[DFT-PBEsol] AlGa3O6 (Cm), +3% uniaxial strain along [001], other dimensions held: harmonic average of the effective mass of holes over crystal directions = 3.810 m_0, ΔE vs. the undeformed cell = 8.914 meV/atom, uniaxial stress (+ tensile, − compressive) = 9.462 GPa
[rVV10] SiS2-type BeCl2, +2% biaxial strain in the (100) plane: harmonic average of the effective mass of holes over crystal directions = 2.781 m_0, ΔE vs. the undeformed cell = 2.476 meV/atom, ⟨σ_∥⟩ (tension positive) = 0.898 GPa
[DFT-PBE] InSc2YN4 (R3m): harmonic average of the effective mass of holes over crystal directions = 0.420 m_0
[DFT-PBEsol] Sn2SrPbO6 (P4/mmm) (remark: doubtful): harmonic average of the effective mass of holes over crystal directions = 1.311 m_0
[DFT-PBEsol] Cs2KScI6 (Fm-3m) (remark: doubtful): harmonic average of the effective mass of holes over crystal directions = 1.106 m_0
[DFT-PBEsol] CrCuO2 (C2/m), +2.4% uniaxial strain along [001], other dimensions held (remark: doubtful): harmonic average of the effective mass of holes over crystal directions = 2.675 m_0
[DFT-PBEsol] Sn2ZnMgO6 (R3): harmonic average of the effective mass of holes over crystal directions = 2.028 m_0, isotropic shear modulus μ (Hill approximation) = 63.50 GPa, isotropic Young's modulus in the Voigt–Reuss–Hill (VRH) scheme = 167.7 GPa, single-crystal elastic constant C11 = 289.2 GPa, single-crystal elastic constant C12 = 135.8 GPa
[DFT-PBE] Zn2LiNa3S4 (Imm2), +1.6% uniaxial strain along [100] (remark: doubtful): harmonic average of the effective mass of holes over crystal directions = 0.681 m_0